First-principles data

## Na2CaZrSi2O7F2 (P21/c), F vacancy, site 4e at 0.13 0.61 0.52, in the growth that favours it most
r²SCAN with HSE06 band edges results
remark: further charges may be stable
energy of formation for net charge +1 with the electron chemical potential at the VBM: -3.66 eV
energy of formation for net charge 0 with the electron chemical potential at the VBM: 1.68 eV

## BiF5 (I4/m), interstitial F, in equilibrium with the phases into which the crystal would decompose
r²SCAN+rVV10 with HSE06 band edges results
energy of formation for net charge +1 with the electron chemical potential at the VBM: -0.25 eV
energy of formation for net charge 0 with the electron chemical potential at the VBM: 1.32 eV
energy of formation for net charge -1 with the electron chemical potential at the VBM: 3.68 eV

## Pb3ZrTi2O9 (Pmm2), O vacancy, site 1d at 0.5 0.5 0.11, in the growth that favours it most
r²SCAN with HSE06 band edges results
energy of formation for net charge +2 with the electron chemical potential at the VBM: -2.84 eV

## kesterite Ag2ZnGeS4 (I-4, #82), Li on the Zn site (LiZn), Δμ at the growth limit of lowest defect ΔH_f
r²SCAN with HSE06 band edges results
energy of formation for net charge 0 with the electron chemical potential at the VBM: 0.95 eV
energy of formation for net charge -1 with the electron chemical potential at the VBM: 1.03 eV

## GeSe2 (Fdd2), (010) surface, ending in half a plane of Se over Se and Ge, from the bulk band edges
r²SCAN+rVV10 results
ionisation energy: 6.0 eV

## CdGa4P4S (R3m), Cd vacancy, in the growth that favours it most
r²SCAN with HSE06 band edges results
remark: further charges may be stable
ΔH_f (E_F = E_VBM + E_g/2): 0.69 eV

## Sr3Sc2O5Te(102) surface (P4/mmm, #123), terminated by half a layer of Sr, with O beneath, from the bulk band edges
hybrid DFT (HSE06) results
electron affinity (EA): 0.4 eV

## BaCu2GeS4 (P3121), Cu on Ba's site, in the growth that favours it most
r²SCAN with HSE06 band edges results
remark: further charges may be stable
energy of formation for net charge -1 with the electron chemical potential at the VBM: 2.51 eV
energy of formation for net charge -2 with the electron chemical potential at the VBM: 4.84 eV
energy of formation for net charge -3 with the electron chemical potential at the VBM: 6.76 eV

## HfO2 (Pca21, #29), Zr–Mg defect pair (ZrHf–MgHf)
DFT (r2SCAN) results
E_bind (Mg_Hf′′ + Zr_Hf^× ⇌ (Mg_Hf-Zr_Hf)′′, positive if bound): 0.04 eV

## α-MgSO4, Zn on the Mg site (ZnMg), Δμ at the growth limit of lowest defect ΔH_f
r²SCAN with HSE06 band edges results
ΔH_f (E_F = E_VBM + E_g/2): 0.07 eV

## zircon-type HfSiO4, P–P defect pair (PSi–PSi)
PBE0 results
remark: some electrons of P_Si–P_Si(-4) may be the host's own; P_Si–P_Si(-4) may not be converged; some electrons of P_Si–P_Si(-6) may be the host's own; P_Si–P_Si(-6) may not be converged; the host may rearrange around P_Si–P_Si(-6)
charge-state transition level (-4/-6) referenced to the VBM: 7.21 eV

## CeHf3O8 (P1, #1), Hf vacancy (VHf), Wyckoff position 1a (0.48, 0.51, 0.95)
r²SCAN with HSE06 band edges results
number of unpaired spins in charge state +4: 0.00
number of unpaired spins in charge state +2: 0.00
number of unpaired spins in charge state +1: 1
number of unpaired spins in charge state 0: 0.00
number of unpaired spins in charge state -1: 1
number of unpaired spins in charge state -2: 0.00